Calculated properties

[r²SCAN+rVV10] LiInSe2 [R-3m]: magnetization M = 0.0 μB/atom